Task: estimate the DSH result for Na₇LiTe₄ (space group P-43m).
Answer: calculated band gap 3.70 eV

Q: What does rMS-RPBEl give for Cr₆AlGaN₂ (space group Fm-3m)?
A: The calculated band gap is 0.00 eV.

Q: What does optB86b-vdW+SOC give for Sc₂MnNiAu₈ (space group I4/mmm)?
A: The calculated band gap is 0.00 eV.

Task: estimate the HSE06 result for NbVRe₂ (space group Fm-3m).
Answer: calculated band gap 0.00 eV